Calculated properties

Calculations on the neutral N vacancy (V_N) (next to 4 Al) in trigonal Al2GaN3 (P3m1) (24 atoms per supercell) with WC (remark: doubtful: the moment doesn't fit the electron count, so bands are partly filled on this k-mesh) yield a net spin magnetization integrated over the cell of 0.622 μ_B and a highest spin moment of any atom of 0.100 μ_B.
With PBE+D3(BJ), we obtain for Sn replacing In (Sn_In) (next to 4 As) in trigonal Ga4In2P3As3 (P3m1) (1/6 substitution) (remark: doubtful) a net spin magnetization integrated over the cell of 0.247 μ_B and a highest spin moment of any atom of 0.027 μ_B.